Within rev-vdW-DF2, HCO* → CO* + H* on the Si-terminated (10-11) surface of hexagonal MoSi2 (remark: not checked against measurements) is found to have a reaction energy with each species adsorbed separately of -0.05 eV.

The etch step (*N)3Si(NH2) + HF(g) + H2O(g) → (*N)3SiF + H2O(g) + NH3(g) (HF replacing NH2, with H2O as the proton's relay) on NH2/NH-terminated a-Si3N4 (4.3 NH2 nm⁻², 4.3 NH nm⁻²) (Si site, reactant r(Si-N) = 1.72, 1.75, 1.77, 1.77 Å, rupture of the 1.72 Å bond, A_cell = 1.16 nm²) was studied in rev-vdW-DF2//r²SCAN+rVV10 (remark: not checked against measurements; its edge-sharing tetrahedra may be unusually reactive; one patch of a glass that a learned potential made; one site of one small amorphous model; the surface is metastable, as it has a lower form), where its overall reaction energy (isolated reactants to isolated products) equals -0.98 eV, its reaction energy from separated reactants to adsorbed products equals -1.89 eV and its product desorption energy (total for both gas molecules) equals 0.91 eV.

Within r²SCAN+rVV10//rev-vdW-DF2, CH2OH* dissociation to HCHO* + H* over the Ru/Si-terminated CsCl-type RuSi(110) slab (remark: not checked against measurements) is found to have a reaction energy with each species adsorbed separately of -0.12 eV.

Within optB88-vdW//r²SCAN+rVV10, the reaction EtOH → C2H5O* + H* (by C-H scission, on the surface's metal atoms; EtOH = ethanol) on bare TiN(100) (1.16 nm² cell) (remark: not checked against measurements) is found to have an energy change of reaction from isolated reactants to adsorbed products of -0.20 eV.

Within r²SCAN+rVV10, the reaction O-H* + O-Zr(C5H5)(NMe2)2* → (O)2Zr(C5H5)(NMe2)* + HNMe2 (later ligand exchange; following O-H* + ZrCp(NMe2)3 → O-Zr(C5H5)(NMe2)2* + HNMe2; the grafted Zr is bonded to two O of the surface) on OH-terminated amorphous InGaZnO4 (6.9 OH/nm²) (periodic surface cell, 1.16 nm²) (remark: not checked against measurements; may be largely strain; one patch of a glass that a learned potential made) is found to have a reaction energy to the separated products of 1.56 eV, an energy change of reaction up to the adsorbed products of 0.14 eV and a product desorption energy of 1.43 eV.

Within r²SCAN+rVV10//rev-vdW-DF2, the reaction AlH(EtCp)* → Al(EtCp)* + H* on Al/Ir-terminated IrAl(110) (remark: this method puts whole depositions too far uphill) is found to have a reaction energy with each species adsorbed separately of -0.50 eV.

The reaction RuCp2 → Ru(C5H5)* + C5H5* (RuCp2 = bis(cyclopentadienyl)ruthenium) on Mo(110) (clean surface) (simulation cell cross-section 1.12 nm²) was studied in optB88-vdW//r²SCAN+rVV10 (remark: not checked against measurements), where its energy change of reaction from isolated reactants to adsorbed products equals -4.07 eV.

CCC* dissociation into C2* and C* on Ru(10-15) was studied in r²SCAN+rVV10//rev-vdW-DF2 (remark: not checked against measurements), where its reaction energy with each species adsorbed separately equals -1.08 eV.

the reaction Ir(EtCp)(cod)* → Ir(cyclo[C(CHCH3)CHCHCHCH])(cod)* + H* on Ir(111) (cod: 1,5-cyclooctadiene) was studied in optB88-vdW//rev-vdW-DF2 (remark: this method puts whole depositions too far uphill), where its reaction energy with each species adsorbed separately equals -2.70 eV.

Within RPBE//rev-vdW-DF2, RuF4(ads) → RuF3(ads) + F(ads) on RuAl(100) (Al termination, I precoverage 4.7 nm⁻²) (cell cross-section 1.07 nm^2) (remark: this method puts whole depositions too far uphill) is found to have a reaction energy with each species adsorbed separately of -1.04 eV.

The ligand transfer F* + SOCl2 → Cl* + SOFCl, which hands Cl to a top Hf atom (originally bonded to 5 F and 3 O) on fluorinated monoclinic HfO2(-111) surface at a F coverage of 18.3 nm⁻² (1.31 nm^2 surface supercell) was studied in HSE06-D3(BJ)//r²SCAN+rVV10 (remark: not checked against measurements; other bonds change too; the starting site has a lower form; the surface is metastable, as it has a lower form), where its overall reaction energy, separated reactants to separated products equals 0.26 eV, its reaction energy from the separated reactants to the adsorbed products, before desorption equals 0.04 eV and its E_des of the gaseous product equals 0.22 eV.

The reaction [C5H7O2]* + Mo(MeCp)(CO)2(NO) → [C5H7O2]Mo(MeCp)(CO)(NO)* + CO (Mo(MeCp)(CO)2(NO) = dicarbonyl(methylcyclopentadienyl)(nitrosyl)molybdenum) at a full inhibitor layer of acetylacetone (enol) (bound by Hacac → C5H7O2* + ½ H2; 2.7 per nm²) on bare W(110) (1.48 nm² cell) was studied in r²SCAN+rVV10 (remark: not checked against measurements), where its energy change of reaction from isolated reactants to adsorbed products equals 0.94 eV.

The reaction Ge-S + HF → Ge-F + H-S of one molecule with one Ge-S bond in amorphous GeS2 (at one 2.14 Å bond picked for a low product, with the attacked Ge bonded to 3 S, and the leaving S to 2 Ge at an angle of 100° to the bond) was studied in rev-vdW-DF2 on r²SCAN+rVV10 geometries (remark: the same calculation in r2SCAN+rVV10 missed its lab check on reaction energies; a learned potential made the glass; the molecule splits at another bond first; the attacked bond doesn't fully break), where its E(product) − E(empty glass) − E(free molecule) equals -0.69 eV.

Within rev-vdW-DF2, dissociation of adsorbed SiH2Cl into adsorbed SiH2 and an adsorbed Cl atom on Si-terminated PtSi(011) (axes b < a < c) (remark: not checked against measurements) is found to have a reaction energy with each species adsorbed separately of -0.34 eV.

the reaction Al(CH3CH(CH2)CH3)2* + ScBr3* → Al(CH3CH(CH2)CH3)2Br* + ScBr2* on Al/Sc-terminated Al3Sc(111) was studied in RPBE//rev-vdW-DF2 (remark: this method puts whole depositions too far uphill), where its reaction energy with each species adsorbed separately equals 0.90 eV.

The reaction Si-O + HBr → Si-Br + H-O of one molecule with one Si-O bond in organosilicate glass (SiCOH) in porous form (methyl:Si = 2:3, cell formula Si27C18O45H54) (3 typical bonds, averaged) was studied in r²SCAN+rVV10 (remark: this method missed its lab check on reaction energies; the glass is a bond-switching model), where its E(product) − E(empty glass) − E(free molecule) equals 0.29 eV.

the reaction SiBr2Cl* → SiBrCl* + Br* on Si-terminated TiSi(210) (axes b < c < a) was studied in optB88-vdW//rev-vdW-DF2 (remark: not checked against measurements), where its reaction energy with each species adsorbed separately equals -0.16 eV.

the step in which adsorbed MoCl5 and adsorbed SiI3 react to give adsorbed MoCl4 and adsorbed SiClI3 on Si-terminated Mo3Si(110) was studied in RPBE//rev-vdW-DF2 (remark: this method puts whole depositions too far uphill), where its reaction energy with each species adsorbed separately equals 0.02 eV.

the reaction Rh(cod)(Cp)* → Rh(cyclo[CCHCHCHCH])(cod)* + H* on Rh(211) (cod: 1,5-cyclooctadiene) was studied in RPBE//rev-vdW-DF2 (remark: this method puts whole depositions too far uphill), where its reaction energy with each species adsorbed separately equals -1.47 eV.

The reaction PCl3 → PCl2* + Cl* on adsorbate-free Ge(100) with p(2×2) dimer buckling (simulation cell cross-section 1.28 nm²) was studied in r²SCAN+rVV10 (remark: not checked against measurements), where its energy change of reaction from isolated reactants to adsorbed products equals -2.23 eV.

Within optB88-vdW//rev-vdW-DF2, CHCHCHC(a) → CHCHCC(a) + H(a) on the Al-terminated (110) face of Al3Ti (remark: not checked against measurements) is found to have a reaction energy with each species adsorbed separately of 0.68 eV.

SiClF2(a) → SiClF(a) + F(a) on the Si-terminated (110) face of Mo5Si3 was studied in rev-vdW-DF2 (remark: not checked against measurements), where its reaction energy with each species adsorbed separately equals 0.13 eV.

Within r²SCAN+rVV10//rev-vdW-DF2, the reaction Ta(CH3O)3(NH)* → Ta(CH3OH)(CH3O)2N* on N-terminated ε-TaN(10-11) (remark: this method puts whole depositions too far uphill) is found to have a reaction energy with each species adsorbed separately of 0.89 eV.

Within HSE06-D3(BJ)//r²SCAN+rVV10, the reaction H* + H* → H2(g) (recombinative desorption) at the two atoms of one dimer (Ge-H and Ge-H) on Cl/Si(001)-(2×1), Cl-covered everywhere but the reaction site (periodic surface cell, 2.36 nm²) (remark: not checked against measurements) is found to have a reaction energy to the separated products of 1.55 eV, an energy change of reaction up to the adsorbed products of 1.39 eV and a product desorption energy of 0.16 eV.